| Crystal | Symmetry | Case | Theory | Result |
|---|---|---|---|---|
| B3Cd2Ti2 | R-3m, No. 166 | - | r2SCAN+rVV10 | heat of formation -0.74 eV atom⁻¹ |
| RuSb2Th6 | P-62m, No. 189 | neutral Sb vacancy defect, Sb-rich | r²SCAN | ΔEf 3.85 eV |
| CuMg2O16SbW4 | P2/c, No. 13 | - | HSEsol | volume 11.9 A^3/atom |
| Li2O3Sn | Immm, No. 71 | - | r²SCAN | volume 9.6 A^3/atom |
| As3Bi3Mo4Te8 | P3, No. 143 | - | HSE | calculated energy band gap 0.74 eV |
| Cd3Cs2Te4 (123) surface | Ibam, No. 72 | - | r²SCAN | surface energy σ 0.22 J/m² |
| BC4NNi9 | P3m1, No. 156 | - | r²SCAN | volume 9.6 A^3/atom |
| La2Pd2S5 | P42/m | - | r2SCAN+rVV10 | crystallographic density Dx 5.43 g/cm³; energy above the convex hull of competing phases 19 meV atom⁻¹; energy of cohesion 5.23 eV atom⁻¹ |
| Ge7Ni16Ta4V2 | I4/mmm, No. 139 | - | r²SCAN | volume 12.5 A^3/atom |
| Ba2La2NaZn12 | I4/mmm, No. 139 | - | r²SCAN | volume 24.0 A^3/atom |
| ThIr2As | Cmcm | - | r²SCAN | heat of formation -0.86 eV atom⁻¹ |
| Ca8Cu3N6O6Y4 | Immm, No. 71 | - | r²SCAN | heat of formation -2.09 eV atom⁻¹ |